Simulation summary

compound & space group & system & functional & remark & result \\
\hline
Ti in place of Ru at the RuAl(110) / 3C-SiC(111) (Si-terminated) coincidence interface & - & area per solute 1.64 nm², supercell with 13:20 surface cells, rotation angle 16.1°, in-plane strains in SiC of 0.8% and -1.3% & r²SCAN & this method missed its lab check; an idealized interface, with no sites tried inside the SiC; the host has moments that may be an artifact & Rice-Wang change in cleavage work per impurity atom (negative when embrittling), impurity left on the RuAl side of the cleaved interface -0.51 eV; ΔW_sep (solute on the RuAl fracture surface) -0.05 J m-2 \\
Pt at an Ti site in a-Ti42Si8N50 & - & mean value over the sites sampled & RPBE on r2SCAN geometries & not checked against measurements; a learned potential made the glass; some hops don't start from their lowest state; other atoms move most in some hops; some hops differ from the host atom's; only 2 sites gave a value; sites were chosen for an easy hop of the host's atom & vacancy-hop activation energy relative to Ti self-diffusion (migration barrier difference minus binding energy) 0.19 eV \\
pristine W(110) surface & - & reaction NMe2* → MeN=CH2* + H* (ligand's decomposition on a metal; following HNMe2 → NMe2* + H), surface cell area 1.13 nm² & transition-state theory on RPBE//r2SCAN+rVV10 & - & log10 of the rate coefficient for crossing the barrier, in s⁻¹, at 100 °C 7.0; log10 of the rate coefficient for crossing the barrier, in s⁻¹, at 200 °C 8.2; log10 of the rate coefficient for crossing the barrier, in s⁻¹, at 300 °C 9.0; log10 of the rate coefficient for crossing the barrier, in s⁻¹, at 400 °C 9.6 \\
a-In–Ga–Zn–O with cation ratio In:Ga:Zn = 2:1:1 & - & O atom (neighbours Ga at 1.82 Å (which has 4 O), In at 2.25 Å (6 O), In at 2.31 Å (6 O), In at 2.39 Å (6 O); 2.19 Å from the defect) at an O vacancy (charge +2; the missing O was bonded to 2 In and 1 Ga; nearest metals In at 2.0 Å, In at 2.3 Å, Ga at 2.5 Å, In at 3.1 Å and In at 3.4 Å) & LAK on r2SCAN geometries & such values missed their lab check; a learned potential made the glass; includes a lasting rearrangement of the glass & NQCC C_Q for ¹⁷O -3.24 MHz; quadrupole asymmetry parameter η 0.76 \\
free-standing α-Al2O3(01-12) slab (corundum, R-3c) with 8 cation layers & - & orientation referred to a 4.8 × 4.8 × 13.0 Å cell, 2×2 in-plane repeat, clean slab, 1 Y replacing Al per 97 Å² lateral cell, dopants in the central slab layers & r2SCAN+rVV10 & not checked against measurements & layer-resolved mean bond-vector change on doping, cation layer 1 from either surface, face-averaged 0.01 angstrom; layer-resolved mean bond-vector change on doping, cation layer 2 from either surface, face-averaged 0.01 angstrom; layer-resolved mean bond-vector change on doping, cation layer 3 from either surface, face-averaged 0.05 angstrom; layer-resolved mean bond-vector change on doping, cation layer 4 from either surface, face-averaged 0.08 angstrom \\
a-HfO2 on a-InGa3Zn2O8 & - & O atom (bonded to 1 Zn at 2.08 Å, 1 Hf at 2.15 Å and 1 In at 2.20 Å; 4.5 Å from the defect's centre; 1.9 Å into the amorphous InGa3Zn2O8 from the interface) at an O vacancy (charge +2; 2.0 Å into the amorphous HfO2 from the interface) in a stack & PBEsol ΔSCF on HSE06 geometries & atoms' shifts narrowly missed their lab check; one small model of the interface & XPS binding-energy shift of O 1s from the same atom's defect-free value 0.50 eV; O 1s core-level shift in the initial-state approximation, with respect to the same atom in the absence of the defect 0.54 eV; ΔE_B^final(O 1s), screening term only, vs. the same atom without the defect -0.04 eV \\
H at an interstitial site in amorphous In-Sn oxide (In:Sn = 9:1 at. ratio) & - & structure 6, 153 atoms per cell & DD-PBE0 + transition-state theory with r2SCAN prefactors & a learned potential made the glass; the activation energy is too high, to judge by measurements on In-Ga-Zn oxides & base-10 logarithm of the defect diffusivity in cm²/s at 100 °C in the +1 charge state -20.1; base-10 logarithm of the defect diffusivity in cm²/s at 200 °C in the +1 charge state -16.1; base-10 logarithm of the defect diffusivity in cm²/s at 300 °C in the +1 charge state -13.4; base-10 logarithm of the defect diffusivity in cm²/s at 400 °C in the +1 charge state -11.6 \\
sixth transition state in the aqueous cleavage of the Si-N bond of Si(NH2)3-NHBH2 (a cluster model of SiBN) by water (helped by H3PO4) & - & 3 further explicit waters, etchant at 1 mol/L, associative path; at this point: Si-N breaks & B3LYP-D4/C-PCM & - & length of the Si–N bond to the leaving group 2.394 angstrom; absolute value of the imaginary frequency 140 cm-1 \\
a 3-atom Re cluster on α-cristobalite SiO2(101) with 4.9 single silanols per nm² & - & lowest heaped or upright form & r2SCAN+rVV10 & may include a change of the surface itself & r_min(Re-Re) within the cluster 2.26 angstrom; distance to the nearest surface O atom 2.27 angstrom; q_B(cluster) 0.14 e; m_s of the cluster (Hirshfeld, net) 3.0 Bohr magnetons; E_adh, frozen free-cluster reference (positive = bound) 1.93 eV \\
c-boron nitride & - & Ru dopant on a B site (Ru_B), charge state +1 & HSE06 (partly with r2SCAN force constants) + T-matrix & not checked against measurements; the defect's scattering is probably a little low; a charged defect's resonance can depend on the cell's size; from a small supercell, whose images affect the defect strongly & frequency of the lowest phonon-scattering resonance, sharp or broad, determined from scattering phase shifts 5.1 THz \\
Ar at the bcc Mo Σ3(110) twist grain boundary & - & 1 solute atom per 0.84 nm² & r²SCAN & not checked against measurements & solute energy at the fracture surface, left in place after cleavage, relative to substitutional solution in bulk Mo (negative = segregates) -7.01 eV \\
(0001) surface of α-Al2O3, hydroxylated with 15.3 bridging OH per nm² & - & reaction O-H* + O-B(OH)2* → (O)2B(OH)* + H2O (condensation; following O-H* + BCl3 → O-BCl2* + HCl and then O-BCl2* + H2O → O-BCl(OH)* + HCl and then O-BCl(OH)* + H2O → O-B(OH)2* + HCl; the grafted B is bonded to one O of the surface), 1.37 nm² surface cell & transition-state theory on rev-vdW-DF2//r2SCAN+rVV10 & not checked against measurements & log_10 of the elementary rate constant k in s⁻¹ for passage over the barrier at T = 100 °C -8.5; log_10 of the elementary rate constant k in s⁻¹ for passage over the barrier at T = 200 °C -4.1; log_10 of the elementary rate constant k in s⁻¹ for passage over the barrier at T = 300 °C -1.2; log_10 of the elementary rate constant k in s⁻¹ for passage over the barrier at T = 400 °C 0.9 \\
dissociation of adsorbed Zn(C2H5)(acac) into adsorbed Zn(C2H5) and adsorbed acetylacetonate on the (0001) surface of Co & - & acac: acetylacetonate & harmonic transition-state theory on rev-vdW-DF2 & this method missed its lab check on barriers; the path may not begin at the reactant's pose; no saddle, as the path falls straight to the products & 300 °C reverse rate constant per site at unit coverages, log10(k/s⁻¹) 8.8; log10 of the reaction probability per gas-surface collision at 300 °C 0.0 \\
alpha-quartz germanium(IV) oxide & - & Si-Y pair (Si_Ge–Y_Ge), charge 0, spin 1/2, about C1 symmetry, nucleus: O with 1 Ge at 1.70 Å and 1 Y at 2.08 Å, 2.87 Å from the atom with the most spin & HSE06 & a lower, rearranged state exists & a_iso(¹⁷O) -9.80 MHz; ¹⁷O dipolar hyperfine coupling T (A∥ = a_iso + 2T) -7.80 MHz; ¹⁷O quadrupole coupling constant -5.84 MHz; η 0.18; integrated spin magnetization in the atom's Voronoi volume 0.044 electrons; N_s↑ − N_s↓ in the atom's PAW sphere 0.002 electrons \\
amorphous In-Ga-Zn oxide (In:Ga:Zn = 4:1:1) & - & O atom (bonded to 4 In at 2.06 to 2.32 Å), defect-free, quenched sample 5 & LAK on r2SCAN geometries & such values missed their lab check; a learned potential made the glass; the sign means little, as η is near 1 & NQCC C_Q for ¹⁷O 2.02 MHz \\
gas-phase dissociation SeCl(NEt2) → Se(NEt2) + Cl & - & - & ωB97M-V//ωB97X-D3(BJ) & not checked against measurements & D_0 2.55 eV \\
AlAs & F-43m & under a constant hydrostatic pressure of 8 GPa, in shear on (111) along [11-2], other stresses relaxed, stress and strain counted from the hydrostatic state & r²SCAN & - & strain along the plane normal under 42% shear -2.9 % \\
wurtzite AlN & P63mc & Os on Al's site, net spin 2 μB at charge +3 and 1 μB at charge +2 & HISS & this method missed its lab check & ε(3+/2+) − E_v 0.76 eV; E_c − ε(3+/2+) 5.85 eV \\
SiO2/4H-SiC(11-20) & - & C atom (bonded to 3 Si at 1.77 to 1.79 Å; 2.1 Å from the defect's centre; 2.0 Å into the 4H-SiC from the interface) at a Si vacancy (charge -2; spin moment 2 μB; 3.8 Å into the 4H-SiC from the interface) in a stack & PBEsol ΔSCF on HSE06 geometries & atoms' shifts narrowly missed their lab check; one small model of the interface & initial-state C 1s CLS vs. the mean line of the defect-free 4H-SiC interior -2.15 eV; C 1s final-state shift with respect to the mean line in the interior of pristine 4H-SiC -0.24 eV \\
Cl on O's site in amorphous In-Ga-Zn oxide (In:Ga:Zn = 3:2:1) & - & Fermi level at the conduction band minimum, against ½Cl2 and ½O2 & HSE06 (relaxed in HSE06) & a learned potential made the glass; not checked against measurements & standard deviation of the formation energy over sites, charge state +1 0.55 eV \\
F on O's site in amorphous In-Zn oxide (In:Zn = 1:3) & - & - & HSE06 (relaxed in HSE06) & a learned potential made the glass; not checked against measurements; the sites that gave a value needn't be typical & standard deviation over sites of the reaction energy for filling the O vacancy from ½F2 (charge 0 when empty, +1 when filled, Fermi level at the CBM) 0.31 eV \\
amorphous In-Ga oxide (In:Ga = 2:1) & - & Ga atom (bonded to 4 O; to 5 O without the defect; 3.24 Å from the defect) at two interstitial H from a split H2 (charge 0; as one H on metal and a hydroxyl; the metals nearest to either H are In at 1.7 Å, Ga at 2.5 Å, In at 2.7 Å, In at 2.8 Å and In at 3.0 Å) & r²SCAN & such values missed their lab check; a learned potential made the glass & ⁷¹Ga quadrupole coupling constant (C_Q) 12.6 MHz; quadrupole asymmetry parameter η 0.83 \\
anatase (titanium(IV) oxide) & - & La interstitial migration, path: the lowest for long-range travel within one plane, charge +3 & PBEsol & not checked against measurements & activation energy for migration 1.25 eV \\
oxygen vacancy near the interface of (0001)-oriented GaN with Al2O3 & - & a-Al2O3/GaN(0001) Ga-face, interface 1, 4.8 Å into the a-Al2O3 & r²SCAN & one site in one model; shallow levels aren't counted; a lower state of another sort isn't counted; a lower structure may be missing & thermodynamically stable charge state for E_F at the GaN valence band maximum 2 e; thermodynamically stable charge state at E_F = E_CBM in GaN 0.00 e \\